First-principles data

Within r²SCAN on HSE06 geometries, Ca on Al's site next to Mg on Al's site in wurtzite AlN (space group P63mc) (charge -1, spin 1/2, about Cs symmetry, nucleus: Al with 4 N at 1.87 to 1.90 Å, 4.5 Å from the atom with the most spin, mean of 2 alike) is found to have a ²⁷Al quadrupolar coupling constant of 2.29 MHz and a Voronoi spin population of the atom of 0.005 electrons.
Re on Al's site in α-Al2O3 (space group R-3c) (charge +2, spin 1, about C1 symmetry, nucleus: Al with 6 O at 1.84 to 1.96 Å, 3.33 Å from the atom with the most spin, the higher in axial coupling's size of 2 such) was studied in r²SCAN on HSE06 geometries, where its ²⁷Al quadrupolar coupling constant equals -1.81 MHz and its Voronoi spin population of the atom equals 0.007 electrons.